[DFT (PBEsol)] RuIn3 in P42/mnm, +1.2% shear strain between [001] and [110]: lowest optical phonon at the zone centre (negative if imaginary) = 47.68 cm⁻¹
[DFT (r2SCAN)] orthorhombic LaInO3 in Pnma: lowest optical phonon at the zone centre (negative if imaginary) = 74.91 cm⁻¹, mean electronic relative permittivity = 4.478, long-wavelength refractive index (mean over directions) = 2.116